Crystal, Symmetry, Method, Remark, Result
orthorhombic La6GeAs2, Amm2, mBEEF, "doubtful: the cells may differ in a second way, such as a distortion that only some of them made, so their differences needn't come from the stated change", density of electronic states g(E) within roughly 0.2 eV on either side of the Fermi level 1.200 states/eV per atom
TiFe2Al, P4/mmm, PBEsol+SOC, -, density of electronic states g(E) within roughly 0.2 eV on either side of the Fermi level 0.962 states/eV per atom; largest on-site spin moment 0.443 μB; largest single-atom μ_orb (magnitude) 0.024 μB
ScAgNiGa, F-43m, HSE06, -, density of electronic states g(E) within roughly 0.2 eV on either side of the Fermi level 0.397 states/eV per atom; mean Fermi speed 6.147 10⁵ m/s
cubic MoCr4In, F-43m, r²SCAN, -, density of electronic states g(E) within roughly 0.2 eV on either side of the Fermi level 0.591 states/eV per atom; VRH shear modulus G 99.80 GPa; Hill-averaged Young's modulus 261.5 GPa; single-crystal elastic constant C11 346.7 GPa; single-crystal elastic constant C12 170.8 GPa; single-crystal elastic constant C44 108.6 GPa